r²SCAN+rVV10 predicts that the reaction HfCl4 → HfCl3* + Cl* on clean RuO₂(110) (1.18 nm² supercell) (remark: this method missed its lab check on barriers; r2SCAN+rVV10's magnetism here may be an artefact) has an activation barrier relative to the adsorbed state of 0.14 eV and a TS energy relative to separated reactants of -3.16 eV.

r²SCAN+rVV10 predicts that the reaction CCTBA → Co2(CO)5(C6H10)* + CO* (CCTBA = dicobalt hexacarbonyl tert-butylacetylene) at a full inhibitor layer of butanethiol (bound by BuSH → C4H9S* + ½ H2; 5.6 per nm²) on clean TiN(100) (1.78 nm² supercell) (remark: not checked against measurements; from a constrained structure, not a true saddle; its electronic state is in doubt; the reference layer relaxed to a lower form) has an activation barrier relative to the adsorbed state of 6.59 eV.